According to r2SCAN, TaNb2Mo3 (P4/mmm) has a states at Fermi level with spin-orbit coupling of 0.56 per eV per atom.

At the r2SCAN level, Ca₂PtCu₄Ge₃ (P4̄m2) shows a states at Fermi level with spin-orbit coupling of 0.37 per eV per atom.

According to r2SCAN+rVV10, La₃RhSb (Pnma) has a states at Fermi level with spin-orbit coupling of 0.81 per eV per atom.

At the r2SCAN level, TiSnSe₂ (P6̄m2) shows a states at Fermi level with spin-orbit coupling of 0.41 per eV per atom.

According to r2SCAN, AmPt₆B₂ (P6/mmm) has a states at Fermi level with spin-orbit coupling of 0.67 per eV per atom.

At the r2SCAN level, Ca₂MgPtO₆ (C2/m) shows a states at Fermi level with spin-orbit coupling of 0.37 per eV per atom and a cohesive energy with spin-orbit coupling of 4.92 eV/atom.

At the r2SCAN level, YMgIr₂Ga₂ (P3̄m1) shows a states at Fermi level with spin-orbit coupling of 0.21 per eV per atom.

At the r2SCAN level, Sc₂HfNiIr₂Al₃ (Amm2) shows a states at Fermi level with spin-orbit coupling of 0.58 per eV per atom and a cohesive energy with spin-orbit coupling of 5.57 eV/atom.

According to r2SCAN, Ca₂Au₃Al (Cm) has a states at Fermi level with spin-orbit coupling of 0.51 per eV per atom.

At the r2SCAN+rVV10 level, BaAg₂GeTe₄ (I222) shows a states at Fermi level with spin-orbit coupling of 0.04 per eV per atom.

At the r2SCAN+rVV10 level, LaYScTe₃ (P2₁/m) shows a states at Fermi level with spin-orbit coupling of 0.42 per eV per atom.

At the r2SCAN level, TaCrAlC (P6₃mc) shows a states at Fermi level with spin-orbit coupling of 0.34 per eV per atom and a cohesive energy with spin-orbit coupling of 5.86 eV/atom.

At the r2SCAN level, Y₂Au₃In₅ (Cmc2₁) shows a states at Fermi level with spin-orbit coupling of 0.28 per eV per atom.

According to r2SCAN, Ba₄SrSb₃O₁₂ (Im3̄m) has a states at Fermi level with spin-orbit coupling of 0.11 per eV per atom.

According to r2SCAN, B2 LiHg has a states at Fermi level with spin-orbit coupling of 0.29 per eV per atom.

At the r2SCAN level, CaMg₅Au₂ (Immm) shows a states at Fermi level with spin-orbit coupling of 0.43 per eV per atom.